fluorinated monoclinic HfO2(-111), with 18.3 F per nm², reaction Hf* + 4 F* + 3 Hacnac(g) → Hf vacancy + HfF(acnac)3(g) + 3 HF(g) (acnac = 4-iminopent-2-en-2-olate) at a top Hf atom (originally bonded to 6 F; already out on the surface, 6.3 Å from its lattice site), in a rebuilt form of the surface, 1.31 nm² cell; rev-vdW-DF2//r2SCAN+rVV10 (remark: r2SCAN+rVV10 missed its lab check on which materials etch; the surface has many rebuilt forms, and lower ones may exist; the surface is metastable, as it has a lower form); overall reaction energy per atom removed: 2.53 eV
(11$\bar{2}$0) surface of α-AlF$_3$, reaction Al* + 3 F* + 2 SiBr4(g) → Al vacancy + AlFBr2(g) + 2 SiFBr3(g) at a top Al atom (originally bonded to 5 F), surface unit cell of 1.39 nm²; RPBE//r2SCAN+rVV10 (remark: r2SCAN+rVV10 missed its lab check on which materials etch); overall reaction energy per atom removed: 1.71 eV
sixfold-coordinated site on GaF$_3$(01$\bar{1}$2), reaction Ga* + 3 F* + TMEDA(g) → Ga vacancy + GaF3(TMEDA)(g) (TMEDA = tetramethylethylenediamine) at a top Ga atom (originally bonded to 6 F), surface unit cell of 2.01 nm²; HSE06-D3(BJ)//r2SCAN+rVV10 (remark: not checked against measurements); overall reaction energy per atom removed: 2.01 eV